Computed values

Within r2SCAN+rVV10, the band of the bend of OH bonded to two Al (mixed with the Al-O stretch of OH bonded to two Al; the 5th highest in wavenumber of 5 such; 2 modes per cell) at the reacting site after the step O-H* + MoCl5 → O-MoCl4* + HCl on hydroxylated alpha-Al2O3 (0001) carrying 15.3 × 10¹⁴ bridging OH/cm² (simulation cell of 1.4 nm²) (remark: such values missed their lab check in r2SCAN+rVV10; the product may have lower forms; less sure, as it couples to atoms that were held) is found to have a harmonic band position averaged over modes with intensities as weights of 712 1/cm.
Within PBEsol, the band of the antisymmetric Si-H stretch of SiH3 bonded to Si (one mode per cell) at the reacting site after the step SiH4(g) → SiH3* + H* (at the two atoms of one dimer (bare Si and bare Si)) on clean Si0.25Ge0.75(001)-2×1 (2.5 nm² cell) (remark: the product may have lower forms) is found to have a ν̃_harm of 2148 1/cm.
A substitutional arsenic dopant neighboring the nitrogen interstitial in Si-I (charge 0, Cs symmetry, local vibrational mode: the highest of 3) was studied in RPBE at r2SCAN's lattice, where its harmonic mode frequency ω (64-site supercell, Brillouin zone sampled at one point) equals 973 1/cm.
The band of the bend of OH bonded to Si (the highest in wavenumber of 3 such; one mode per cell) at the reacting site after the step Mo(CO)6 → Mo(CO)5* + CO on (101) surface of α-cristobalite SiO2 with 4.9 Q³ silanols/nm² (simulation cell of 1.6 nm²) was studied in PBEsol (remark: such values missed their lab check in r2SCAN+rVV10; the product may have lower forms), where its ν̃_harm equals 963 1/cm.
Within PBEsol, the band of the in-plane vibration of H bonded to three Ru (the lower in wavenumber of 2 such; one mode per cell) at the reacting site after the step NH3 → NH2* + H* (NH3 dissociates at a bond to H) on clean (0001) surface of ruthenium (simulation cell of 1.0 nm²) (remark: such values missed their lab check in r2SCAN+rVV10; the product may have lower forms) is found to have a ν̃_harm of 828 1/cm.
The band of the N-H stretch of hydrogen-bonded NH bonded to three Al (one mode per cell) at the reacting site after the step N-H* + Hf(NEtMe)4 → N-Hf(NEtMe)3* + HNEtMe on NH2/H-terminated AlN(10-10) (one NH2 on each surface Al, one H on each surface N) (simulation cell of 0.9 nm²) was studied in r2SCAN+rVV10 (remark: noisy force constants; the product may have lower forms), where its ν̃_harm equals 3197 1/cm and its harmonic freq. (deuterated, H → D) equals 2335 1/cm.
Phosphorus incorporated on the silicon sublattice in beta-Si3N4 (No. 176) (charge -1, Cs symmetry, local vibrational mode: the only one found about its light atoms, mostly of atoms other than the defect's P, in a phonon gap) was studied in r2SCAN (remark: its lab check passed, but had no case like this; further local modes may be missing; may lie within the host's longitudinal optical band), where its ν_harm equals 771 1/cm.
The band of the bend of SiH bonded to Cl and two Ge (mixed with the wag of SiH2 bonded to two Ge; the lower in wavenumber of 2 such; one mode per cell) at the reacting site before the step Cl* + H* → HCl(g) (with both atoms from the first of two neighbouring top atoms that aren't dimerised (SiH-Cl and SiH-H); each site atom also has an outer H) on otherwise H-covered Ge(001)-2×1, with its top layer of Si (simulation cell of 2.6 nm²) was studied in PBEsol, where its ν̃_harm equals 620 1/cm.
A gain peak (mostly the O-H stretch of weakly hydrogen-bonded OH bonded to Si) in the infrared difference spectrum (after less before, reacting groups only, field normal to the surface, 20 cm-1 line width) of the step O-H* + SiMe3(NMe2) → O-SiMe3* + HNMe2 on (0001) face of 4H-SiC with each surface silicon capped by a single OH group (simulation cell of 1.0 nm²) was studied in r2SCAN+rVV10 (remark: an idealized termination; the product may have lower forms), where its ν̃_harm equals 3691 1/cm.
Tantalum incorporated on the hafnium sublattice neighboring the hydrogen interstitial in baddeleyite-type HfO2 (charge 0, C1 symmetry, local vibrational mode: the 3rd highest of 3) was studied in RPBE at r2SCAN's lattice, where its ν_harm equals 1006 1/cm.
Within ωB97X-D3(BJ), gaseous BBrI (name: bromoiodoboron) is found to have a harmonic wave number ν̃ of vibration 1 of 3 in order of increasing energy of 146 1/cm, a harmonic wave number ν̃ of vibration 2 of 3 in order of increasing energy of 513 1/cm and a harmonic wave number ν̃ of vibration 3 of 3 in order of increasing energy of 843 1/cm.